When the reaction SnH2* → Sn* + H2(g) (elimination from an adsorbed fragment; the group's H leaves with one of its own H atoms) bridging neighbouring atoms of two dimers in one row (Si and Si) on otherwise clean Si(001)-2×1 (2.36 nm² cell) is calculated with r²SCAN+rVV10 (remark: not checked against measurements; a state with two lone dangling bonds may have a lower, spin-polarized form), the ΔE‡ is 1.71 eV and the reverse barrier from the adsorbed products is 1.42 eV. When the etch step (*O)2SiF2 + NH3(g) → (*O)SiF2(NH2) + *OH (NH3 breaking the Si-O back bond; once the site has reacted with 1 HF) on α-cristobalite SiO<sub>2</sub>(101) at a single-silanol coverage of 4.9 groups/nm² (A<sub>cell</sub> = 1.63 nm²) is calculated with rev-vdW-DF2//r²SCAN+rVV10 (remark: r2SCAN+rVV10 missed its lab check on barriers), the activation barrier relative to the adsorbed reactants is 1.37 eV, the TS energy relative to isolated reactants is 0.68 eV and the reverse barrier height is 0.44 eV.